When Ba2CdF6 (P-3m1) is calculated with DFT (r2SCAN), the effective mass of electrons is 0.56 m_e.
We ran hybrid DFT (HSE06) on ordered Cd0.25Mg0.75O (P-4m2) and found that its elastic constant C33 is 142.2 GPa, its elastic constant C44 is 62.99 GPa, its Poisson's ratio (Voigt–Reuss–Hill average) is 0.350, its longitudinal wave speed cL in a polycrystal is 6.573 km/s, its aggregate shear-wave velocity VS is 3.158 km/s and its ΘD (elastic) is 451.2 K.
We ran DFT (PBEsol) on TaPd (P4/nmm) and found that its D(E) averaged from about 0.2 eV below to about 0.2 eV above EF is 0.547 states/eV per atom, its mean magnitude of the group velocity on the Fermi surface is 4.503 10⁵ m/s, its Drude plasma energy ħω_p averaged over directions is 4.934 eV, its intraband plasma frequency ωp (E ∥ ab) is 5.385 eV, its intraband plasma energy for polarisation parallel to the c axis is 3.877 eV and its mean ρ0 × λ over crystal directions is 11.50 10⁻¹⁶ Ω m².
When strontium cobalt silicide (SrCoSi) (P4/nmm) is calculated with DFT (PBEsol), the bulk modulus K is 40 GPa.
When barium gallium niobium oxide (Ba2GaNbO6) (Fm-3m) ((111) biaxial strain, ε∥ = +3%, ε⊥ = 0) is calculated with DFT (PBEsol) (remark: without LO-TO splitting), the top zone-centre optical mode is 702 cm⁻¹.
When barium zirconium phosphide (BaZrP2) (R-3m) is calculated with DFT (r2SCAN), the cell volume per atom is 25.0 Å3/atom.
We ran r2SCAN+D3(BJ) on magnesium cadmium zinc oxide (MgCdZn2O4) (R3m) and found that its effective mass of electrons is 0.22 m_e.
We ran DFT-LDA on barium strontium zinc silicide (BaSrZnSi) (R3m) and found that its formation energy is -0.33 eV per atom.
We ran DFT-LDA on Be4Se3O (P-43m) and found that its effective mass of electrons is 0.43 m_e.
When lanthanum yttrium platinum oxide (La2Y2Pt2O) (I4/mmm) is calculated with LAK (remark: doubtful: it includes the strain energy of another functional's geometry), the formation energy is -1.74 eV per atom.
When potassium sodium bromide (K2NaBr3) (Immm) is calculated with HSE06+BSE, the Eb (lowest direct exciton) is 0.815 eV, the EX (lowest bright state) is 4.521 eV and the refractive index at 589 nm including excitonic effects is 1.825.
We ran vdW-DF3-opt1 on the Cr-W compound CrW2 (C2/m) and found that its D(E) averaged from about 0.2 eV below to about 0.2 eV above EF is 0.590 states/eV per atom.